Computed values

DFT (r2SCAN) predicts that triclinic Cu2Ni7Rh2 (P-1) has a net magnetic moment of 0.62 μB per atom.